Calculated properties

* Ir interstitial in a-Pd₈₀Si₂₀, relaxation started from the biggest holes in the network, averaged over sites: r2SCAN (remark: not checked against measurements; a learned potential made the glass; some hops end in hardly any well) solution energy at the transition state of the lowest-barrier hop (bulk Ir reference) 2.11 eV